Computed values

fluorinated monoclinic HfO2(-111), with 18.3 F per nm², one impact of a neutral 25 eV Xe atom, incident along the normal, on a line that passes 1.14 Å from F 1.0 Å above the top and 1.30 Å from Hf 0.5 Å below the top, slab at 0 K, depths below the host's highest atom, negative above it by r2SCAN molecular dynamics (remark: the total energy wasn't well conserved; one trajectory, not a mean) -> potential energy gained by the system at time 345.1 fs 9.13 eV
Si(111) surface terminated by one H per top-layer Si, after replacement of 5.2 per nm² of the H by Br, one impact of a neutral 25 eV Ar atom, normal incidence, aim point 0.1 Å from the highest-lying Si, line–atom distances 0.11 Å (H, 1.5 Å above top) and 0.10 Å (Si, at top), 0 K slab, depth = distance below the highest host atom, negative when above by r2SCAN molecular dynamics (remark: one trajectory, not a mean) -> potential energy gained by the system at time 35.3 fs 10.21 eV, potential energy gained by the system at time 47.2 fs 11.89 eV, potential energy gained by the system at time 154.3 fs 17.46 eV, potential energy gained by the system at time 260.7 fs 12.48 eV, potential energy gained by the system at time 300.9 fs 11.44 eV, potential energy gained by the system at time 357 fs 9.45 eV
bare α-Al2O3(0001), one impact of a neutral 25 eV Ar atom, incident along the normal, on a line that passes 0.74 Å from O 0.1 Å below the top and 1.36 Å from Al at the top, slab at 0 K, depths below the host's highest atom, negative above it by r2SCAN molecular dynamics (remark: the total energy wasn't well conserved; one trajectory, not a mean) -> potential energy gained by the system at time 72 fs 15.50 eV, potential energy gained by the system at time 90.6 fs 13.34 eV, potential energy gained by the system at time 109.1 fs 9.11 eV, potential energy gained by the system at time 126.5 fs 9.18 eV, potential energy gained by the system at time 142.9 fs 9.32 eV, potential energy gained by the system at time 185.5 fs 9.79 eV